| Formula | Symmetry | Case | Functional | Remark | Calculated bandgap energy [eV] | measured |
|---|---|---|---|---|---|---|
| ZnGeAsP | I212121 | 1 + 1 superlattice | DFT-HSE06 | - | 1.7 | - |
| InGaAlAs₂Sb | Pmn2₁, No. 31 | periodic 2/2 multilayer | DFT-PBE | - | 0.0 | - |
| WTe₂ (tungsten telluride) | - | nanosheet, two monolayers stacked with a 180° twist, tellurium over hollow sites | DFT-PBEsol | - | 1.1 | - |
| Sr₂SeS | P4/mmm, No. 123 | periodic 1/1 multilayer | HSE06@PBE | - | 3.3 | - |
| LaYLuAlO₆ | R3, No. 146 | periodic 2/2 multilayer | HSE06@PBE | - | 5.8 | - |
| MoWS₃Se | P3m1, No. 156 | periodic 1/1 multilayer | GW (G0W0 from PBE) | doubtful | 1.2 | - |
| HgZnSiSe₄ | I4̄, No. 82 | - | HSE06@PBE | - | 1.9 | - |
| ZnCdSeTe | P3m1, No. 156 | periodic 1/1 multilayer | HSEsol | - | 1.6 | - |
| wurtzite HgTe | - | - | DFT-r2SCAN | - | 0.0 | HgTe (F-43m): band gap = 0.0 eV (300 K) |
| WSSe | - | nanosheet, two monolayers stacked with a 180° twist, selenium above sulfur | r2SCAN+rVV10 | - | 1.2 | - |
| TiMo₂RuCN | Imm2, No. 44 | periodic 1/1 multilayer | rev-vdW-DF2 | - | 0.0 | - |
| InAlGaN3 | Pmm2 | 1 + 1 superlattice | GW (G0W0 from PBE) | - | 1.9 | - |